Computed values

Sn2Cu3Ni3 (R3m)
functional: WC
DOS near E_F (about ±0.2 eV): 0.462 states/eV per atom

Ni2CoRuB4 (Pm)
functional: SevenNet-l3i5 (machine-learned potential)
G_H: 69.00 GPa
VRH-averaged elastic modulus E: 191.1 GPa
VRH Poisson's ratio: 0.385
longitudinal wave velocity of the polycrystalline aggregate: 6.889 km s⁻¹
isotropic aggregate V_S: 2.982 km s⁻¹
Debye temperature Θ_D from the average sound velocity: 490.0 K

InCo2CuO4 (C2/m)
functional: PET-OMat-S (machine-learned potential)
remark: without LO-TO splitting
highest-frequency Γ mode without LO–TO splitting: 639 cm^-1

BiSbN2Cl2 (Cmmm), at 1.5 GPa
functional: PBE
volume per atom: 20 Å3/atom

Nb2Mo2SSe7 (P3m1)
functional: LDA
remark: doubtful
DOS near E_F (about ±0.4 eV): 0.385 states/eV per atom

PdCo3 (P-6m2)
functional: MACE-MPA-0 (machine-learned potential)
volume per atom: 12 Å3/atom

InLaBaO4 (I4mm)
functional: r2SCAN
volume per atom: 16 Å3/atom

Al3InO6 (Cm)
functional: PBE
average electron effective mass: 0.34 m_e

Co4C2AsCl (P-6m2), at 4 GPa
functional: r2SCAN
volume per atom: 11 Å3/atom

Ge3TiO8 (C2/m)
functional: r2SCAN
E_f: -2.2 eV atom⁻¹

LaNbO4 (P2/c), on the lattice of YNbO4
functional: r2SCAN
Debye temperature Θ_D from the average sound velocity: 477.2 K

Sn4Na9 (Cmcm), +1.5% shear strain between [010] and [001]
functional: vdW-DF
DOS near E_F (about ±0.4 eV): 0.284 states/eV per atom